[rev-vdW-DF2] O impurity at the coincidence-matched Rh(111)/bilayer-graphene heterointerface, one solute atom in 0.81 nm², cells matched 13:16 at the surfaces, in-plane twist 13.9°, graphene strains -1.6% and -1.6% (remark: the same calculation in r2SCAN missed its lab check; an idealized interface, with no sites tried inside the graphene): Rice-Wang strengthening energy η per solute atom (η < 0 for embrittlement, solute on the graphene side after separation) = 2.82 eV
[DFT-r2SCAN] monoclinic β polymorph of Ga2O3 (C2/m) with Ga-site Ce doping (site fraction 8.33%, dopant density 3.2×10²¹/cm³), neutral dopants periodically arranged on sites with 6-fold oxygen coordination, undoped lattice constants from r2SCAN, SOC omitted (remark: not checked against measurements; dopant states pin the Fermi level, so the carrier count is an estimate): band velocity relative to the undoped band's (corrected for the array's band folding, conduction band, at the level that 0.5 electrons per dopant would reach) = 1.02, spectral weight kept by the unfolded band (conduction band, at the level that 0.5 electrons per dopant would reach) = 80 %, share of the band on Ce (conduction band, at the level that 0.5 electrons per dopant would reach) = 4.8 %, share of the band on the replaced atom before doping (conduction band, at the level that 0.5 electrons per dopant would reach) = 4.1 %
[ωB97M-V//ωB97X-D3(BJ)] gas-phase dissociative ionization e⁻ + RuCp → Ru⁺ + Cp + 2 e⁻ (remark: not checked against measurements; unsure, as CCSD(T) disagrees; an atom's spin-orbit lowering may be too small): thermodynamic threshold energy at 0 K = 10.21 eV
[a mean-field microkinetic model on RPBE//rev-vdW-DF2 (worse than guessing on published processes)] thermal ALD of Ru on Ru(0001) from RuCp2, then (CH3)3CNH2, doses: 10 Pa for 2 s then 100 Pa for 10 s, with 5 s purges (remark: this model missed its lab check; the model has no sink for the precursor's carbon, so any that stays limits growth; no growth of Ru; that may be false, as this functional puts deposition too far uphill): net areal density of Ru atoms added per cycle at 100 °C = 0.00 atoms/nm², net areal density of Ru atoms added per cycle at 200 °C = 0.00 atoms/nm²
[ωB97M-V//r²SCAN+rVV10] (101) face of α-cristobalite (SiO2) bearing 4.9 OCH3 groups per square nanometer, reaction BuSH → SBu* + H* (by S-H scission, opening one of the surface's Si-O bonds; BuSH = butanethiol), 1.63 nm² supercell (remark: not checked against measurements): energy of the adsorbed products relative to the separated reactants, with surface annealing = 1.01 eV
[r²SCAN with HSE06 band edges] α-TeO2 [P41212], Nb on Te's site (remark: less sure for a partly filled d or f shell; the host's gap may be too narrow; this method missed its lab check): (+1/-1) charge transition level above the VBM = 2.64 eV, (+1/-1) charge transition level below the CBM = 1.52 eV
[HSE06 on r²SCAN geometries] amorphous indium-zinc oxide (1:2 In:Zn), Zn atom (neighbours O at 2.00, 2.01, 2.08, 2.21 and 2.35 Å; H at 1.81 Å; nearest metal Zn at 3.01 Å; 1.81 Å from the defect) at interstitial H (charge 0; as H on metal; nearest metals Zn at 1.8 Å, Zn at 1.8 Å, Zn at 1.9 Å, Zn at 2.8 Å and In at 3.2 Å) (remark: a learned potential made the glass; this form is never the stable one in HSE06): s-like net spin within the atom's PAW radius = -0.005 electrons, p-electron spin moment of the atom within its PAW sphere = 0.003 electrons, spin-up minus spin-down d occupation in the atom's PAW sphere = 0.045 electrons
[RPBE//r²SCAN+rVV10] hydrogen-passivated silicon (001) 2×1 surface at −3.0% strain parallel to the surface, reaction H* + H* → H2(g) (recombinative desorption; both atoms leave one Si atom) with both atoms from the first of two neighbouring top atoms that aren't dimerised (SiH-H and SiH-H), 2.22 nm² surface cell (remark: r2SCAN+rVV10 missed its lab check on barriers): ΔE‡ = 1.77 eV, energy barrier of the reverse surface reaction, from adsorbed products = 0.54 eV, ΔE‡_overall, largest rise from any state to a subsequent one, desorption step included = 1.87 eV
[LAK on r²SCAN geometries] a-InGaZnO4 (cooling rate 270 K/ps), Ga atom (with a share of the trapped electrons; neighbours O at 1.82, 1.90 and 1.93 Å; nearest metal In at 2.72 Å; 1.63 Å from the defect) at an O vacancy (charge 0; the missing O was bonded to 2 In and 1 Ga; nearest metals Ga at 1.6 Å, In at 1.7 Å, In at 2.5 Å, In at 3.5 Å and In at 3.5 Å) (remark: such values missed their lab check; a learned potential made the glass): ⁷¹Ga quadrupolar coupling constant C_Q = 22.2 MHz, asymmetry parameter η of the electric field gradient tensor = 0.77
[HSE06-D3(BJ) on r²SCAN+rVV10 geometries] monolayer MoSSe (Se-Mo-S from bottom to top) on monolayer MoSe2 with AbA CbC stacking, site order bottom to top, uppercase = anion, coherently strained layers (remark: not checked against measurements; sensitive to the layer spacing, which this method didn't relax): relative stacking energy (AbA BaB set to zero) = 35.01 meV per unit cell
[B2GP-PLYP-D3(BJ)//ωB97X-D3(BJ)] gas-phase dissociative ionization e⁻ + GeEtCl2 → GeCl2⁺ + C2H5 + 2 e⁻ (remark: not checked against measurements): thermodynamic threshold energy at 0 K = 11.26 eV
[DFT-PBEsol] TiO2 (anatase, 16 f.u.) with Al on 1 of the Ti sites and F on 1 of the O sites, most stable of the configurations tested, unstressed (remark: the same calculation in r2SCAN+rVV10 missed its lab check; these methods wrongly put other TiO2 phases below rutile): total energy with respect to the rutile phase = -43.4 meV per formula unit
[transition-state theory on HSE06-D3(BJ)//r²SCAN+rVV10] AlN(0001) with 3/4 ML NH2 and 1/4 ML NH3 on the top-layer Al atoms, reaction Ru(cymene)(chd) → Ru(cymene)* + chd (Ru(cymene)(chd) = (1,3-cyclohexadiene)(p-cymene)ruthenium), cell footprint 1.00 nm², gas pressure set to 10 Pa (remark: r2SCAN+rVV10 missed its lab check on sticking probabilities; a lower path may exist; an upper limit; crowded by its periodic images; from a constrained structure, not a true saddle; the polar slab has an unscreened field; with estimated vibrations): Arrhenius activation energy of the surface reaction starting from the adsorbed state at 250 °C = 3.06 eV, log10 of the rate constant from the adsorbed state in s⁻¹ at 250 °C = -17.6
[r²SCAN+rVV10] Nb-doped polar orthorhombic (Pca2_1) Hf0.5Zr0.5O2 with Nb on 12.5% of the cation sites and compensating vacancies on 3.12% of the cation sites, 0 GPa, one Zr14Hf13Nb4O64 quasirandom supercell, spatially uniform +P to −P switching, cross-plane oxygen motion through Pbcm (remark: not checked against measurements): barrier height for polarization switching = 146.8 meV per formula unit, total energy change on polarization reversal with the dopant configuration frozen = 1.9 meV per formula unit, c-axis spontaneous polarization, half the polarization change on switching = 67.1 μC cm⁻²
[r²SCAN+rVV10] a free-standing (100) film of 6 cation layers cut from rutile (P42/mnm) TiO2, 2×2 cell, with 1 H2O taken up on each face per 54 Å² cell (remark: not checked against measurements; sensitive to the arrangement of H): absolute vacuum-level difference between the two surfaces = 0.01 eV, ionisation potential shift relative to the clean slab (measured from the bulk valence band maximum, averaged over the two faces) = -0.29 eV
[ωB97M-V//ωB97X-D3(BJ)] gas-phase dissociative ionization e⁻ + ZnMe(OPh) → ZnMe + OPh⁺ + 2 e⁻ (remark: not checked against measurements): thermodynamic threshold energy at 0 K = 11.73 eV